Within GFN1-xTB (tight binding), In5Al2N7 (C2) (+1.6% biaxial strain in the (001) plane, other dimensions held) is found to have an E(ε) − E(0) of 4.483 meV/atom and an average in-plane stress (tensile positive) of 2.744 GPa.
A 2D form of NbWS$_{2}$Te$_{2}$ (isotropic in-plane strain of +0.5%) was studied in PET-MAD-S 1.6 (machine-learned potential), where its E(ε) − E(0) equals 0.593 meV/atom and its average in-plane stress (tensile positive) equals 0.555 N/m.
Within MACE-MPA-0 (machine-learned potential), ZrTi3S8 (C222) (-1.5% biaxial strain in the (001) plane) is found to have an E(ε) − E(0) of 1.958 meV/atom and an average in-plane stress (tensile positive) of -1.014 GPa.
Within PBE+D3+SOC, InGaPSb (Pmm2) (+2.4% biaxial strain in the (100) plane) is found to have an E(ε) − E(0) of 11.35 meV/atom and an average in-plane stress (tensile positive) of 2.631 GPa.
MnFeNi6 (P4/mmm) (+2% biaxial strain in the (001) plane) was studied in MEAM (force field), where its E(ε) − E(0) equals 6.446 meV/atom and its average in-plane stress (tensile positive) equals 4.439 GPa.
InAl$_{2}$Sb$_{3}$ (P3m1) (+1.5% strain along [1$\bar{1}$00], no Poisson relaxation) was studied in PET-OMAD-S (machine-learned potential), where its E(ε) − E(0) equals 1.828 meV/atom and its uniaxial stress σ (positive in tension) equals 1.228 GPa.
MgZn$_{3}$O$_{4}$ (I$\bar{4}$2m) ((001) in-plane biaxial strain of +1.5%, no out-of-plane cell relaxation) was studied in DFT-PBE, where its E(ε) − E(0) equals 4.127 meV/atom and its average in-plane stress (tensile positive) equals 3.725 GPa.
Within GFN1-xTB (tight binding), a 2D form of MoS$_{2}$ (isotropic in-plane strain of +1%) is found to have an E(ε) − E(0) of 2.338 meV/atom and an average in-plane stress (tensile positive) of 1.033 N/m.
Ba3HfTi2O9 (Cmmm) (+2% uniaxial strain along [100]) was studied in MACE-MPA-0 (machine-learned potential), where its E(ε) − E(0) equals 4.187 meV/atom and its uniaxial stress σ (positive in tension) equals 4.846 GPa.
Sc$_{2}$InN$_{3}$ (C2/m) (+0.8% (001) biaxial strain) was studied in PET-MAD-S 1.6 (machine-learned potential), where its E(ε) − E(0) equals 1.754 meV/atom and its average in-plane stress (tensile positive) equals 2.908 GPa.
CuInGeSe4 (I-4) (+2% biaxial strain in the (001) plane, other dimensions held) was studied in SevenNet-0+D3(BJ) (machine-learned potential), where its E(ε) − E(0) equals 4.273 meV/atom and its average in-plane stress (tensile positive) equals 1.308 GPa.
Within PET-OMat-S (machine-learned potential), VTiCN (R3m) (uniaxial strain ε = +2% along [1$\bar{1}$00]) is found to have an E(ε) − E(0) of 4.191 meV/atom and a uniaxial stress σ (positive in tension) of 7.194 GPa.
quartz (SiO$_{2}$) (P3$_{2}$21) (+2% (0001) biaxial strain) was studied in PBE+D4, where its E(ε) − E(0) equals 2.718 meV/atom and its average in-plane stress (tensile positive) equals 1.683 GPa.
Within DFT-PBEsol, PbSrTi$_{2}$O$_{6}$ (P4mm) (uniaxial strain ε = -1.5% along [110]) is found to have an E(ε) − E(0) of 2.249 meV/atom and a uniaxial stress σ (positive in tension) of -3.863 GPa.
SrPbSn$_{2}$O$_{6}$ (I$\bar{4}$2m) (uniaxial strain ε = +1% along [001]) was studied in DFT-PBE, where its E(ε) − E(0) equals 0.733 meV/atom and its uniaxial stress σ (positive in tension) equals 1.824 GPa.
In$_{5}$P$_{4}$As (R3m) (shear strain of +2.25% between the [0001] and [1$\bar{1}$00] directions) was studied in PET-MAD-S 1.6 (machine-learned potential), where its E(ε) − E(0) equals 1.011 meV/atom and its τ equals 0.550 GPa.